Calculated properties

Calculations on the band of the scissor of NH2 bonded to Si (one mode per cell) at the reacting site after the step NH3(g) → NH2* + H* (at the two atoms of one dimer (bare Si and bare Si)) on bare silicon (001) surface with a 2×1 reconstruction (2.4 nm² cell) with rev-vdW-DF2 (remark: the product may have lower forms) yield a ν̃_harm of 1513 cm^-1.
Calculations on the band of the O-H stretch of weakly hydrogen-bonded OH bonded to Si (the lower in wavenumber of 2 such; one mode per cell) at the reacting site before the step Hf-O-H* + HfCl4 → Hf-O-HfCl3* + HCl (earlier: HfCl4 binds at O-H and loses Cl as HCl, then H2O replaces the grafted group's Cl with OH, releasing HCl (three times)) on alpha-cristobalite SiO2 (101) surface carrying 4.9 × 10¹⁴ single silanols/cm² (1.6 nm² cell) with GGA-PBEsol (remark: such values missed their lab check in r2SCAN+rVV10) yield a ν̃_harm of 3479 cm^-1.